Relaxed structures from a DFT study of V on B's site at the perfect screw dislocation in BN (F-43m)

They can include metastable forms and reference structures, such as a clean host or a free molecule. Learned potentials proposed many of the starting structures, and made any amorphous part.

The defect in the perfect supercell (B287N288V, charge +1, net moment 1 μB), relaxed in r2SCAN:
576
Lattice="13.2641 -12.5055 0 13.2641 12.5055 0 0 0 10.2107" pbc="T T T"
N 13.267 -10.941 0
B 14.74 -10.422 0
N 10.317 -8.855 0
N 14.737 -8.86 0
B 11.791 -8.335 0
B 16.207 -8.342 0.001
N 7.369 -6.772 0
N 11.789 -6.774 0
N 16.203 -6.777 0.002
B 8.843 -6.252 0
B 13.26 -6.253 0.001
B 17.665 -6.261 0.007
N 8.843 -4.69 0
N 13.259 -4.69 0.001
N 17.643 -4.689 0.018
B 5.898 -4.168 0
B 10.315 -4.17 0
B 14.726 -4.168 0.002
B 19.086 -4.166 0.032
N 5.898 -2.606 0
N 10.316 -2.608 0
N 14.733 -2.605 0.001
N 19.146 -2.595 0.004
N 23.583 -2.603 0.002
B 2.954 -2.084 0
B 7.371 -2.087 0
B 11.788 -2.087 0
B 16.201 -2.08 0.002
B 20.607 -2.016 0.031
N 2.951 -0.521 0
N 7.37 -0.524 0
N 11.79 -0.524 0
N 16.207 -0.518 0
N 20.618 -0.481 0.018
N 25.059 -0.518 0
B 0.007 0.003 0.001
B 4.424 -0.003 0
B 8.844 -0.006 0
B 13.262 -0.002 0
B 17.677 0.008 0.002
B 22.108 0.023 0.007
N 4.423 1.561 0
N 8.844 1.558 0
N 13.264 1.561 0
N 17.682 1.568 0.001
N 22.107 1.573 0.002
B 5.896 2.076 0.001
B 10.319 2.073 0
B 14.737 2.084 0
B 19.154 2.096 0.002
B 23.584 2.092 0.001
N 5.895 3.642 0
N 10.321 3.637 0.001
N 14.739 3.647 0
N 19.158 3.653 0
B 7.368 4.152 0.001
B 11.796 4.16 0.001
B 16.213 4.17 0
B 20.632 4.174 0
N 7.369 5.729 0.002
N 11.797 5.727 0.002
N 16.214 5.733 0
B 8.871 6.191 0.036
B 13.275 6.251 0.001
B 17.688 6.255 0
N 13.276 7.816 0.001
N 17.689 7.817 0
B 10.384 8.332 0.036
B 14.75 8.338 0
N 14.744 9.901 0
B 11.806 10.428 0.001
N 8.962 7.732 0.162
B 12.53 -10.419 1.277
N 12.527 -8.858 1.276
N 16.949 -8.859 1.276
B 9.58 -8.334 1.277
B 13.999 -8.338 1.277
N 9.579 -6.773 1.276
N 13.997 -6.775 1.277
N 18.419 -6.774 1.277
B 6.633 -6.251 1.276
B 11.052 -6.253 1.277
B 15.465 -6.254 1.279
N 6.634 -4.689 1.276
N 11.051 -4.691 1.276
N 15.46 -4.689 1.282
N 19.892 -4.69 1.276
B 8.107 -4.169 1.276
B 12.522 -4.169 1.277
B 16.92 -4.166 1.288
B 21.372 -4.169 1.331
N 3.689 -2.605 1.276
N 8.107 -2.607 1.276
N 12.524 -2.607 1.276
N 16.938 -2.601 1.28
N 21.369 -2.601 1.276
B 5.162 -2.085 1.276
B 9.579 -2.088 1.276
B 13.995 -2.084 1.277
B 18.406 -2.073 1.285
B 22.848 -2.076 1.281
N 0.741 -0.52 1.277
N 5.161 -0.522 1.276
N 9.58 -0.525 1.276
N 13.998 -0.521 1.276
N 18.415 -0.513 1.28
N 22.843 -0.517 1.277
B 2.216 0.001 1.277
B 6.634 -0.005 1.276
B 11.053 -0.006 1.276
B 15.469 0.003 1.277
B 19.884 0.026 1.288
B 24.322 0.005 1.277
N 2.213 1.563 1.276
N 6.633 1.559 1.277
N 11.055 1.557 1.276
N 15.473 1.565 1.276
N 19.89 1.577 1.282
N 24.319 1.565 1.276
B 3.686 2.082 1.277
B 8.107 2.074 1.277
B 12.528 2.079 1.276
B 16.945 2.089 1.277
B 21.368 2.094 1.279
N 8.107 3.64 1.278
N 12.53 3.644 1.277
N 16.948 3.65 1.276
N 21.369 3.652 1.277
B 9.589 4.142 1.286
B 5.156 4.163 1.277
B 14.005 4.166 1.276
B 18.421 4.174 1.277
N 9.597 5.696 1.296
N 14.006 5.731 1.277
N 18.423 5.734 1.276
B 6.626 6.246 1.281
B 11.074 6.239 1.286
B 15.481 6.254 1.276
N 11.093 7.813 1.296
N 15.482 7.817 1.276
B 12.556 8.337 1.286
B 16.955 8.338 1.276
N 12.535 9.902 1.277
B 14.011 10.425 1.277
N 13.266 -10.942 2.553
B 14.74 -10.421 2.553
N 10.316 -8.858 2.553
N 14.738 -8.858 2.553
B 11.79 -8.336 2.553
B 16.21 -8.338 2.553
N 7.369 -6.772 2.553
N 11.789 -6.775 2.553
N 16.209 -6.774 2.553
B 8.842 -6.252 2.553
B 13.26 -6.253 2.553
B 17.679 -6.253 2.555
N 8.843 -4.691 2.553
N 13.258 -4.69 2.554
N 17.678 -4.687 2.555
B 5.899 -4.168 2.552
B 10.314 -4.17 2.553
B 14.726 -4.168 2.555
B 19.147 -4.164 2.559
N 5.898 -2.606 2.553
N 10.316 -2.608 2.552
N 14.732 -2.604 2.554
N 19.154 -2.601 2.553
N 23.583 -2.604 2.553
B 2.954 -2.083 2.553
B 7.371 -2.087 2.553
B 11.788 -2.087 2.553
B 16.201 -2.079 2.555
B 20.625 -2.074 2.559
N 2.951 -0.521 2.553
N 7.37 -0.524 2.553
N 11.79 -0.525 2.552
N 16.206 -0.517 2.554
N 20.629 -0.514 2.554
N 25.057 -0.52 2.553
B 0.005 0.002 2.553
B 4.425 -0.002 2.553
B 8.844 -0.006 2.553
B 13.261 -0.002 2.552
B 17.676 0.008 2.555
B 22.105 0.007 2.555
N 4.423 1.562 2.553
N 8.844 1.558 2.553
N 13.264 1.561 2.552
N 17.681 1.568 2.554
N 22.105 1.566 2.553
B 5.896 2.079 2.553
B 10.32 2.071 2.555
B 14.737 2.084 2.552
B 19.154 2.095 2.555
B 23.581 2.088 2.553
N 5.896 3.646 2.553
N 10.323 3.633 2.557
N 14.739 3.647 2.552
N 19.157 3.653 2.554
B 7.369 4.16 2.554
B 11.798 4.158 2.555
B 16.213 4.17 2.552
B 20.632 4.173 2.553
N 7.37 5.729 2.553
N 11.8 5.725 2.556
N 16.215 5.733 2.552
B 8.847 6.237 2.562
B 13.277 6.25 2.555
B 17.689 6.255 2.552
N 8.847 7.813 2.575
N 13.281 7.816 2.557
N 17.69 7.817 2.552
B 10.333 8.339 2.562
B 14.752 8.338 2.555
N 14.744 9.902 2.553
B 11.799 10.425 2.553
B 12.529 -10.42 3.829
N 12.527 -8.858 3.829
N 16.949 -8.858 3.829
B 9.579 -8.335 3.829
B 14 -8.337 3.829
N 9.579 -6.774 3.829
N 13.999 -6.774 3.829
N 18.421 -6.774 3.829
B 6.633 -6.25 3.829
B 11.051 -6.253 3.829
B 15.47 -6.253 3.829
N 6.634 -4.689 3.829
N 11.05 -4.691 3.829
N 15.469 -4.689 3.829
N 19.892 -4.688 3.829
B 8.106 -4.169 3.829
B 12.521 -4.17 3.829
B 16.938 -4.166 3.829
B 21.368 -4.166 3.829
N 3.689 -2.604 3.829
N 8.107 -2.607 3.829
N 12.524 -2.607 3.829
N 16.942 -2.602 3.829
N 21.367 -2.602 3.829
B 5.162 -2.085 3.829
B 9.579 -2.088 3.829
B 13.994 -2.084 3.829
B 18.412 -2.077 3.829
B 22.845 -2.079 3.829
N 0.74 -0.52 3.829
N 5.161 -0.522 3.829
N 9.58 -0.525 3.829
N 13.997 -0.521 3.829
N 18.417 -0.516 3.829
N 22.843 -0.519 3.829
B 2.215 0.001 3.829
B 6.634 -0.004 3.829
B 11.054 -0.007 3.829
B 15.468 0.003 3.829
B 19.89 0.009 3.829
B 24.32 0.004 3.829
N 2.213 1.563 3.829
N 6.633 1.561 3.829
N 11.056 1.554 3.829
N 15.472 1.565 3.829
N 19.893 1.569 3.829
N 24.318 1.564 3.829
B 3.686 2.083 3.829
B 8.107 2.076 3.829
B 12.529 2.078 3.829
B 16.944 2.089 3.829
B 21.368 2.09 3.829
N 8.108 3.643 3.829
N 12.532 3.642 3.829
N 21.369 3.65 3.829
N 16.947 3.651 3.829
B 5.157 4.165 3.829
B 9.585 4.154 3.829
B 14.006 4.166 3.829
B 18.421 4.175 3.829
N 9.585 5.723 3.829
N 14.008 5.73 3.829
N 18.423 5.735 3.829
B 11.064 6.246 3.829
B 6.628 6.25 3.829
B 15.483 6.253 3.829
N 11.064 7.814 3.829
N 15.485 7.817 3.829
B 12.543 8.338 3.829
B 16.957 8.338 3.829
N 12.533 9.901 3.829
B 14.009 10.424 3.829
N 13.266 -10.942 5.105
B 14.74 -10.421 5.105
N 10.316 -8.858 5.105
N 14.738 -8.858 5.105
B 11.79 -8.336 5.105
B 16.21 -8.338 5.104
N 7.369 -6.772 5.105
N 11.789 -6.775 5.105
N 16.209 -6.774 5.105
B 8.842 -6.252 5.105
B 13.26 -6.253 5.104
B 17.679 -6.253 5.103
N 8.843 -4.691 5.105
N 13.258 -4.69 5.104
N 17.678 -4.687 5.103
B 5.899 -4.168 5.105
B 10.314 -4.17 5.105
B 14.726 -4.168 5.102
B 19.147 -4.164 5.098
N 5.898 -2.606 5.105
N 10.316 -2.608 5.105
N 14.732 -2.604 5.104
N 19.153 -2.601 5.104
N 23.583 -2.604 5.104
B 2.954 -2.083 5.105
B 7.371 -2.087 5.105
B 11.788 -2.087 5.105
B 16.201 -2.079 5.103
B 20.625 -2.074 5.098
N 2.951 -0.521 5.105
N 7.37 -0.524 5.105
N 11.79 -0.525 5.105
N 16.206 -0.517 5.104
N 20.628 -0.514 5.103
N 25.057 -0.52 5.105
B 0.005 0.002 5.105
B 4.425 -0.002 5.105
B 8.844 -0.006 5.105
B 13.261 -0.002 5.105
B 17.676 0.008 5.103
B 22.105 0.007 5.103
N 4.423 1.562 5.105
N 8.844 1.558 5.105
N 13.264 1.561 5.105
N 17.681 1.568 5.104
N 22.105 1.566 5.105
B 5.896 2.079 5.105
B 10.32 2.071 5.103
B 14.737 2.084 5.105
B 19.154 2.095 5.102
B 23.581 2.088 5.104
N 5.896 3.646 5.105
N 10.323 3.633 5.101
N 14.739 3.647 5.105
N 19.157 3.653 5.104
B 7.369 4.16 5.104
B 11.798 4.158 5.103
B 16.213 4.17 5.105
B 20.632 4.173 5.104
N 7.37 5.729 5.104
N 11.8 5.725 5.101
N 16.215 5.733 5.105
B 8.847 6.237 5.095
B 13.277 6.25 5.103
B 17.689 6.255 5.105
N 8.847 7.813 5.082
N 13.281 7.816 5.101
N 17.69 7.817 5.105
B 10.333 8.339 5.095
B 14.752 8.338 5.103
N 14.744 9.902 5.105
B 11.799 10.425 5.104
B 21.372 -4.17 6.326
B 12.53 -10.419 6.381
N 12.527 -8.858 6.381
N 16.949 -8.859 6.381
B 9.58 -8.334 6.381
B 13.999 -8.338 6.381
N 9.579 -6.773 6.381
N 13.997 -6.775 6.38
N 18.419 -6.774 6.381
B 6.633 -6.251 6.381
B 11.052 -6.253 6.381
B 15.465 -6.254 6.378
N 6.634 -4.689 6.382
N 11.051 -4.691 6.381
N 15.46 -4.689 6.376
N 19.892 -4.69 6.382
B 8.107 -4.169 6.381
B 12.522 -4.169 6.381
B 16.921 -4.166 6.37
N 3.689 -2.605 6.381
N 8.107 -2.607 6.381
N 12.524 -2.607 6.381
N 16.938 -2.601 6.378
N 21.369 -2.6 6.382
B 5.162 -2.085 6.381
B 9.579 -2.088 6.381
B 13.995 -2.084 6.381
B 18.406 -2.073 6.373
B 22.848 -2.076 6.376
N 0.742 -0.52 6.381
N 5.161 -0.522 6.381
N 9.58 -0.525 6.381
N 13.998 -0.521 6.381
N 18.415 -0.513 6.378
N 22.843 -0.517 6.381
B 2.216 0.001 6.381
B 6.634 -0.005 6.381
B 11.053 -0.006 6.381
B 15.469 0.003 6.381
B 19.884 0.026 6.37
B 24.322 0.005 6.38
N 2.213 1.563 6.381
N 6.633 1.559 6.381
N 11.055 1.557 6.381
N 15.473 1.565 6.381
N 19.89 1.577 6.376
N 24.319 1.565 6.381
B 3.686 2.082 6.381
B 8.107 2.074 6.381
B 12.528 2.079 6.381
B 16.945 2.089 6.381
B 21.368 2.094 6.378
N 8.107 3.64 6.38
N 12.53 3.644 6.381
N 16.948 3.65 6.381
N 21.369 3.652 6.38
B 9.589 4.142 6.371
B 5.156 4.163 6.38
B 14.005 4.167 6.381
B 18.421 4.174 6.381
N 9.597 5.696 6.361
N 14.006 5.731 6.381
N 18.423 5.734 6.381
B 6.626 6.246 6.376
B 11.074 6.239 6.372
B 15.481 6.254 6.381
N 11.094 7.813 6.361
N 15.482 7.817 6.381
B 12.556 8.337 6.371
B 16.955 8.338 6.381
N 12.535 9.902 6.38
B 14.011 10.425 6.38
N 8.962 7.732 7.495
N 17.643 -4.689 7.639
B 19.086 -4.166 7.626
B 20.607 -2.016 7.626
N 20.618 -0.48 7.639
B 8.871 6.191 7.622
B 10.384 8.332 7.621
N 13.267 -10.941 7.657
B 14.74 -10.422 7.657
N 10.317 -8.855 7.657
N 14.737 -8.86 7.657
B 11.791 -8.335 7.657
B 16.207 -8.342 7.657
N 7.369 -6.772 7.658
N 11.789 -6.774 7.658
N 16.203 -6.777 7.656
B 8.843 -6.252 7.658
B 13.26 -6.253 7.657
B 17.665 -6.261 7.65
N 8.843 -4.69 7.658
N 13.259 -4.69 7.657
B 5.898 -4.168 7.658
B 10.315 -4.17 7.658
B 14.726 -4.168 7.655
N 5.898 -2.606 7.658
N 10.316 -2.608 7.658
N 14.733 -2.605 7.657
N 19.146 -2.595 7.654
N 23.584 -2.603 7.656
B 2.954 -2.084 7.658
B 7.371 -2.087 7.658
B 11.788 -2.087 7.658
B 16.201 -2.08 7.656
N 2.951 -0.521 7.658
N 7.37 -0.524 7.658
N 11.79 -0.524 7.658
N 16.207 -0.518 7.657
N 25.059 -0.518 7.657
B 0.007 0.003 7.657
B 4.424 -0.003 7.657
B 8.844 -0.006 7.658
B 13.262 -0.002 7.658
B 17.677 0.008 7.655
B 22.108 0.023 7.65
N 4.423 1.561 7.658
N 8.844 1.558 7.658
N 13.264 1.561 7.658
N 17.682 1.568 7.657
N 22.107 1.573 7.656
B 5.896 2.076 7.657
B 10.319 2.073 7.658
B 14.737 2.084 7.658
B 19.154 2.096 7.655
B 23.584 2.092 7.657
N 5.895 3.642 7.657
N 10.321 3.637 7.657
N 14.739 3.647 7.658
N 19.158 3.653 7.657
B 7.368 4.152 7.656
B 11.796 4.16 7.657
B 16.213 4.17 7.658
B 20.632 4.174 7.657
N 7.369 5.729 7.656
N 11.797 5.727 7.656
N 16.214 5.733 7.658
B 13.275 6.251 7.657
B 17.688 6.255 7.658
N 13.276 7.816 7.657
N 17.689 7.817 7.658
B 14.75 8.338 7.658
N 14.744 9.901 7.658
B 11.806 10.428 7.656
B 12.532 -10.416 8.934
N 12.529 -8.856 8.934
N 16.943 -8.866 8.934
B 9.58 -8.333 8.934
B 14 -8.337 8.934
N 9.579 -6.773 8.934
N 13.998 -6.774 8.934
N 18.399 -6.798 8.934
B 6.633 -6.251 8.934
B 11.052 -6.253 8.934
B 15.465 -6.255 8.934
N 6.634 -4.689 8.934
N 11.052 -4.691 8.934
N 15.462 -4.689 8.934
N 19.678 -4.743 8.934
B 8.107 -4.17 8.934
B 12.522 -4.169 8.934
B 16.919 -4.164 8.934
V 21.365 -4.165 8.934
N 3.689 -2.605 8.934
N 8.107 -2.607 8.934
N 12.525 -2.607 8.934
N 16.939 -2.602 8.934
N 21.347 -2.381 8.934
B 5.162 -2.086 8.934
B 9.58 -2.088 8.934
B 13.995 -2.084 8.934
B 18.405 -2.072 8.934
B 22.878 -2.028 8.934
N 0.741 -0.52 8.934
N 5.161 -0.523 8.934
N 9.58 -0.525 8.934
N 13.999 -0.522 8.934
N 18.416 -0.513 8.934
N 22.859 -0.49 8.934
B 2.215 -0.001 8.934
B 6.634 -0.005 8.934
B 11.053 -0.006 8.934
B 15.47 0.002 8.934
B 19.883 0.026 8.934
B 24.332 0.019 8.934
N 2.212 1.561 8.934
N 6.633 1.559 8.934
N 11.055 1.557 8.934
N 15.473 1.564 8.934
N 19.891 1.576 8.934
N 24.323 1.572 8.934
B 3.683 2.078 8.934
B 8.107 2.073 8.934
B 12.528 2.079 8.934
B 16.945 2.089 8.934
B 21.368 2.095 8.934
N 8.107 3.641 8.934
N 12.529 3.644 8.934
N 16.948 3.65 8.934
N 21.369 3.652 8.934
B 5.146 4.149 8.934
B 9.586 4.148 8.934
B 14.004 4.167 8.934
B 18.421 4.174 8.934
N 9.589 5.718 8.934
N 14.005 5.731 8.934
N 18.423 5.734 8.934
B 6.591 6.202 8.934
B 11.07 6.242 8.934
B 15.481 6.254 8.934
N 11.07 7.812 8.934
N 15.481 7.817 8.934
B 12.549 8.338 8.934
B 16.955 8.338 8.934
N 12.534 9.902 8.934
B 14.012 10.424 8.934
